DFT results

- BaPtTeO6 (P312): r2SCAN+rVV10 volume per atom 15.3 Å3/atom
- Au2Ga2ScY (No. 164): r2SCAN+SOC density of states within about 0.2 eV of the Fermi energy 0.340 states/eV per atom
- Mg3TiRh4 (R-3m), neutral Mg vacancy (next to 6 Mg and 8 Rh), 32-atom cell, from the pure elements: PBEsol defect formation enthalpy ΔHf 3.40 eV
- Mo4Nb3Ta3W4 (No. 65): PBEsol compression modulus 253 GPa